First-principles data

rev-vdW-DF2 with HSE06 band edges predicts that hafnium-site strontium in Hf1 O4 Si1 [I4<sub>1</sub>/amd] (chemical potentials referenced to the elemental phases) (remark: not checked against measurements) has a defect formation energy E^f for a mid-gap Fermi level of 4.10 eV and a defect charge state q (E<sub>F</sub> at midgap) of -2 e.

HSE06 hybrid DFT predicts that lithium in an interstitial position in rhombohedral MoS<sub>2</sub> (chemical potentials referenced to the elemental phases) (remark: a lower state may be missing; not checked against measurements) has a defect formation energy E^f for a mid-gap Fermi level of -1.18 eV, a defect charge state q (E<sub>F</sub> at midgap) of 1 e and a formation energy in the +1 charge state with the Fermi level at the valence band maximum of -1.83 eV.

rev-vdW-DF2 with HSE06 band edges gives hafnium-site barium in Hf1 O4 Zr1 [P2<sub>1</sub>] (ordered alloy, chemical potentials referenced to the elemental phases) (remark: not converged with the cell's size; not checked against measurements) a defect formation energy E^f for a mid-gap Fermi level of 5.39 eV and a defect charge state q (E<sub>F</sub> at midgap) of -2 e.

rev-vdW-DF2 with HSE06 band edges predicts that interstitial O in Ge4Se3S [P-1] (an ordered alloy, with the pure elements as reservoirs) (remark: a lower state may be missing; not checked against measurements) has a defect formation energy E^f for a mid-gap Fermi level of -1.29 eV and a defect charge state q (E<sub>F</sub> at midgap) of 0.00 e.

rev-vdW-DF2 with HSE06 band edges gives hafnium-site nickel in t-HfO<sub>2</sub> (chemical potentials referenced to the elemental phases) (remark: not checked against measurements) a defect formation energy E^f for a mid-gap Fermi level of 8.27 eV and a defect charge state q (E<sub>F</sub> at midgap) of -2 e.

r2SCAN+rVV10 with HSE06 band edges predicts that molybdenum-site silver in 2H-MoSe<sub>2</sub> (chemical potentials referenced to the elemental phases) (remark: not checked against measurements) has a defect formation energy E^f for a mid-gap Fermi level of 5.58 eV and a defect charge state q (E<sub>F</sub> at midgap) of -1 e.

r2SCAN with HSE06 band edges gives oxygen-site arsenic in bixbyite In<sub>2</sub>O<sub>3</sub> (chemical potentials referenced to the elemental phases) (remark: an unsure finite-size correction; not checked against measurements) a defect formation energy E^f for a mid-gap Fermi level of 3.15 eV and a defect charge state q (E<sub>F</sub> at midgap) of 5 e.

HSE06 hybrid DFT predicts that magnesium-site lead in Mg1 Se2 Zn1 [P-4m2] (ordered alloy, chemical potentials referenced to the elemental phases) (remark: not checked against measurements) has a defect formation energy E^f for a mid-gap Fermi level of 2.91 eV, a defect charge state q (E<sub>F</sub> at midgap) of 0.00 e, a formation energy in the +2 charge state with the Fermi level at the valence band maximum of 0.97 eV, a formation energy in the +1 charge state with the Fermi level at the valence band maximum of 1.68 eV and a formation energy in the 0 charge state with the Fermi level at the valence band maximum of 2.91 eV.

r2SCAN with HSE06 band edges gives zinc-site gallium in Mg1 Se4 Zn3 [P-43m] (ordered alloy, chemical potentials referenced to the elemental phases) (remark: not checked against measurements) a defect formation energy E^f for a mid-gap Fermi level of 0.31 eV and a defect charge state q (E<sub>F</sub> at midgap) of 1 e.

HSE06 hybrid DFT gives manganese in an interstitial position in cubic BAs (chemical potentials referenced to the elemental phases) (remark: a lower state may be missing; a hybrid suits this metal reservoir poorly; not checked against measurements) a defect formation energy E^f for a mid-gap Fermi level of 3.54 eV, a defect charge state q (E<sub>F</sub> at midgap) of 1 e, a formation energy in the +2 charge state with the Fermi level at the valence band maximum of 2.34 eV, a formation energy in the +1 charge state with the Fermi level at the valence band maximum of 2.62 eV, a formation energy in the 0 charge state with the Fermi level at the valence band maximum of 3.66 eV and a formation energy in the -1 charge state with the Fermi level at the valence band maximum of 5.45 eV.

r2SCAN with HSE06 band edges gives phosphorus-site chlorine in Al3 In1 P4 [P-43m] (ordered alloy, chemical potentials referenced to the elemental phases) (remark: not checked against measurements) a defect formation energy E^f for a mid-gap Fermi level of 0.69 eV and a defect charge state q (E<sub>F</sub> at midgap) of 2 e.

rev-vdW-DF2 with HSE06 band edges gives platinum in an interstitial position in cubic CeO<sub>2</sub> (chemical potentials referenced to the elemental phases) (remark: a lower state may be missing; not checked against measurements) a defect formation energy E^f for a mid-gap Fermi level of 3.53 eV and a defect charge state q (E<sub>F</sub> at midgap) of 2 e.

HSE06 hybrid DFT predicts that sulfur-site tin in S3 Se1 Zn4 [P-43m] (ordered alloy, chemical potentials referenced to the elemental phases) (remark: not checked against measurements) has a defect formation energy E^f for a mid-gap Fermi level of 4.76 eV, a defect charge state q (E<sub>F</sub> at midgap) of 0.00 e, a formation energy in the +4 charge state with the Fermi level at the valence band maximum of 1.43 eV, a formation energy in the +2 charge state with the Fermi level at the valence band maximum of 2.62 eV, a formation energy in the +1 charge state with the Fermi level at the valence band maximum of 3.44 eV and a formation energy in the 0 charge state with the Fermi level at the valence band maximum of 4.76 eV.

r2SCAN with HSE06 band edges predicts that zinc-site manganese in cubic ZnS (chemical potentials referenced to the elemental phases) (remark: not checked against measurements) has a defect formation energy E^f for a mid-gap Fermi level of -0.28 eV and a defect charge state q (E<sub>F</sub> at midgap) of 0.00 e.

rev-vdW-DF2 with HSE06 band edges predicts that interstitial Mn in zinc-blende AlAs [F-43m] (with the pure elements as reservoirs) (remark: a lower state may be missing; not checked against measurements) has a defect formation energy E^f for a mid-gap Fermi level of 2.05 eV and a defect charge state q (E<sub>F</sub> at midgap) of 2 e.

rev-vdW-DF2 with HSE06 band edges predicts that silver in an interstitial position in Bi3 Sb1 Te6 [R-3m] (ordered alloy, chemical potentials referenced to the elemental phases) (remark: a lower state may be missing; not checked against measurements) has a defect formation energy E^f for a mid-gap Fermi level of 0.42 eV and a defect charge state q (E<sub>F</sub> at midgap) of 1 e.

r2SCAN with HSE06 band edges predicts that arsenic-site nitrogen in Al3 As4 In1 [P-43m] (ordered alloy, chemical potentials referenced to the elemental phases) (remark: not checked against measurements) has a defect formation energy E^f for a mid-gap Fermi level of 0.50 eV and a defect charge state q (E<sub>F</sub> at midgap) of 0.00 e.

r2SCAN with HSE06 band edges gives Br on O's site in Pb2ZrTiO6 [R3m] (on the 9b site with 1 Ti + 1 Zr neighbours at a mean 2.05 Å, with the pure elements as reservoirs) (remark: not converged with the cell's size; not checked against measurements) a defect formation energy E^f for a mid-gap Fermi level of 3.63 eV and a defect charge state q (E<sub>F</sub> at midgap) of 1 e.

rev-vdW-DF2 with HSE06 band edges predicts that copper in an interstitial position in Al1 As8 Ga7 [F-43m] (ordered alloy, chemical potentials referenced to the elemental phases) (remark: a lower state may be missing; not checked against measurements) has a defect formation energy E^f for a mid-gap Fermi level of 1.59 eV and a defect charge state q (E<sub>F</sub> at midgap) of 1 e.

r2SCAN+rVV10 with HSE06 band edges gives zinc in an interstitial position in Al4 As1 Sb3 [P-43m] (ordered alloy, chemical potentials referenced to the elemental phases) (remark: a lower state may be missing; not checked against measurements) a defect formation energy E^f for a mid-gap Fermi level of 1.49 eV and a defect charge state q (E<sub>F</sub> at midgap) of 1 e.

rev-vdW-DF2 with HSE06 band edges gives yttrium-site gadolinium in Al3 N4 Y1 [Cm] (ordered alloy, chemical potentials referenced to the elemental phases) (remark: the guest's 4f shell is frozen; not checked against measurements) a defect formation energy E^f for a mid-gap Fermi level of 0.54 eV and a defect charge state q (E<sub>F</sub> at midgap) of 0.00 e.

r2SCAN+rVV10 with HSE06 band edges gives selenium-site germanium in rock-salt PbSe [Fm-3m] (chemical potentials referenced to the elemental phases) (remark: not checked against measurements) a defect formation energy E^f for a mid-gap Fermi level of 2.77 eV and a defect charge state q (E<sub>F</sub> at midgap) of -2 e.